crystal, space group, system, method, result
SnSiGe2, P-4m2, +3.6% uniaxial strain along [001], DFT-PBE, elastic strain energy 7.051 meV atom⁻¹; longitudinal stress in uniaxial tension (+) or compression (−) 2.357 GPa
MgGeO3 ilmenite, -, uniaxial [11-20] strain of -0.75%, rigid-ion Morse (force field), elastic strain energy 0.529 meV atom⁻¹; longitudinal stress in uniaxial tension (+) or compression (−) -2.263 GPa
Be3HgS2Se2, Pmm2, "(010) biaxial strain, ε = -2%", DFT-r2SCAN, elastic strain energy 7.882 meV atom⁻¹; mean in-plane stress (negative in compression) -3.425 GPa
In5P3As2, R3m, "(0001) biaxial strain, ε = +2.4%", PET-OMat-S (machine-learned potential), elastic strain energy 11.01 meV atom⁻¹; mean in-plane stress (negative in compression) 2.577 GPa